First-principles data

Formula & Space group & Method & Formation energy from the elements [eV atom⁻¹] \\
\hline
TlCsTeO$_{3}$ & P2$_{1}$/c, #14 & r2SCAN+rVV10 & -1.31 \\
BeGa2I4 & P21 & r²SCAN & -0.45 \\
sodium magnesium phosphate & I$\bar{4}$, #82 & r²SCAN & -2.62 \\
Sr2AsBr & R-3m & r²SCAN & -1.85 \\